DFT results

Within MACE-MPA-0 (machine-learned potential), arsenic substituting for sulfur (As_S) (site 3 of 3) in Pb6S5Se (space group Pmmm) (1 out of 10) is found to have a substitution energy E_sub of 1.3 eV.
Within HSE06, tin substituting for phosphorus (Sn_P) (site 2 of 2) in CsSiP2O7F (space group P21) (1 out of 8) is found to have a substitution energy E_sub of 6.8 eV.
Iridium substituting for manganese (Ir_Mn) in tau-MnAl (space group P4/mmm) (1 out of 16) was studied in r²SCAN+rVV10, where its substitution energy E_sub equals -1.1 eV.
Within PBEsol, iridium substituting for cobalt (Ir_Co) in CoPt7 (space group Fm-3m) (1 out of 4) is found to have a substitution energy E_sub of 0.9 eV.
Within optB88-vdW, Bi substituting for Ge in La4Ge3 (space group I-43d) (1 in 12) (remark: doubtful: it includes the strain energy of another functional's geometry) is found to have a substitution energy E_sub of -0.1 eV.
Zirconium substituting for tantalum (Zr_Ta) in TaVW4Mo2 (space group P-4m2) (1 out of 4) was studied in PBEsol, where its substitution energy E_sub equals 0.6 eV.
Within HSE06, Au substituting for Ru in MgRu2Ge2 (space group P4/mbm) (1 in 12) (remark: doubtful: it includes the strain energy of another functional's geometry) is found to have a substitution energy E_sub of 1.6 eV.
Se substituting for N (site 1 of 2) in Mg3N2 (space group Ia-3) (1 in 16) was studied in PBEsol+D3(BJ) (remark: doubtful: it includes the strain energy of another functional's geometry), where its substitution energy E_sub equals 2.0 eV.
Arsenic substituting for silicon (As_Si) in Rh4NiSi2 (space group R-3m) (1 out of 8) was studied in HSE06 (remark: doubtful: it includes the strain energy of another functional's geometry), where its substitution energy E_sub equals 0.7 eV.
Aluminum substituting for cadmium (Al_Cd) in CdInSbSe (space group R3m) (1 out of 7) was studied in mBEEF (remark: doubtful: it includes the strain energy of another functional's geometry), where its substitution energy E_sub equals 0.5 eV.
Within LDA, indium substituting for gold (In_Au) (4-fold site) in Sr2Au3Al4Sb (space group P-4m2) (1 out of 12) (remark: doubtful: it includes the strain energy of another functional's geometry) is found to have a substitution energy E_sub of 0.5 eV.
Within HSE06, Ga substituting for Si in Al2SiO5 (space group Pnnm) (1 in 4) is found to have a substitution energy E_sub of 5.8 eV.
Aluminum substituting for zinc (Al_Zn) (site 1 of 4) in Ti3NbZn8 (space group P3m1) (1 out of 24) was studied in PBEsol, where its substitution energy E_sub equals -0.4 eV.
Lutetium substituting for yttrium (Lu_Y) in Y3Sc2Sb3 (space group P63/mcm) (1 out of 12) was studied in PBEsol, where its substitution energy E_sub equals 0.3 eV.
In substituting for Zn in Cd3ZnS4 (space group R3m) (1 in 4) was studied in PBEsol (remark: doubtful), where its substitution energy E_sub equals 1.0 eV.
Cadmium substituting for tantalum (Cd_Ta) (6-fold site) in Ta3B2 (space group P4/mbm) (1 out of 24) was studied in HSE06, where its substitution energy E_sub equals 5.2 eV.
Zinc substituting for nickel (Zn_Ni) in CaYNi2As2 (space group P63/mmc) (1 out of 12) was studied in r²SCAN, where its substitution energy E_sub equals 0.3 eV.
Within LDA, Sn substituting for Ga (site 1 of 3) in Y2Cu3InGa4 (space group C222) (1 in 12) (remark: doubtful: it includes the strain energy of another functional's geometry) is found to have a substitution energy E_sub of 0.4 eV.
Within PBEsol, germanium substituting for gallium (Ge_Ga) in Hf2GaC (space group R3m) (1 out of 7) (remark: doubtful) is found to have a substitution energy E_sub of -0.4 eV.
Within r²SCAN+rVV10, niobium substituting for hafnium (Nb_Hf) in Hf2TiNi (space group P4/mmm) (1 out of 16) (remark: doubtful: the cells may differ in a second way, such as a distortion that only some of them made, so their differences needn't come from the stated change) is found to have a substitution energy E_sub of 0.3 eV.
Aluminum at a substitutional site (Al_Ti) in alpha-Ti (space group P63/mmc) (1 out of 36) was studied in r²SCAN, where its substitution energy E_sub equals -1.0 eV.
Silicon substituting for aluminum (Si_Al) (site 2 of 2) in ordered In0.5Al0.5Sb (space group R3m) (1 out of 8) was studied in LDA (remark: doubtful: it includes the strain energy of another functional's geometry), where its substitution energy E_sub equals 1.5 eV.
Gadolinium substituting for scandium (Gd_Sc) in thortveitite (Sc2Si2O7) (1 out of 8) was studied in PET-OMat-S (machine-learned potential), where its substitution energy E_sub equals -0.1 eV.
Lu substituting for Y in Y2CuAs2 (space group P63/mmc) (1 in 12) was studied in AM05 (remark: doubtful: it includes the strain energy of another functional's geometry), where its substitution energy E_sub equals 0.3 eV.
C substituting for N (site 3 of 3) in Ga2NAs (space group Pm) (1 in 6) was studied in PBEsol, where its substitution energy E_sub equals 1.3 eV.
Al substituting for Mn in RbK2Mn2F7 (space group I4/mmm) (1 in 4) was studied in SCAN+rVV10 (remark: not the ground state; doubtful: it includes the strain energy of another functional's geometry), where its substitution energy E_sub equals -0.4 eV.
Within PBEsol, lanthanum substituting for titanium (La_Ti) (14-fold site) in Ti2Ni (space group Fd-3m) (1 out of 16) is found to have a substitution energy E_sub of 1.6 eV.
Lanthanum substituting for yttrium (La_Y) in YMnCrSi2 (space group I-4m2) (1 out of 5) was studied in MACE-MPA-0 (machine-learned potential), where its substitution energy E_sub equals 0.6 eV.
Within HSE06, Lu substituting for La in LaAu3As2 (space group P-1) (1 in 4) (remark: doubtful: it includes the strain energy of another functional's geometry) is found to have a substitution energy E_sub of 1.3 eV.
Au substituting for Cu in SrCu2O3 (space group Cmmm) (1 in 12) was studied in vdW-DF2 (remark: doubtful: it includes the strain energy of another functional's geometry), where its substitution energy E_sub equals 1.7 eV.
Within PET-OMat-S+D3(BJ) (machine-learned potential), lead substituting for scandium (Pb_Sc) in SrSc2O4 (space group Cmcm) (1 out of 12) is found to have a substitution energy E_sub of 7.4 eV.
Hydrogen substituting for oxygen (H_O) (2-fold site) in InSeO3F (space group P21/m) (1 out of 12) was studied in r²SCAN, where its substitution energy E_sub equals 3.8 eV.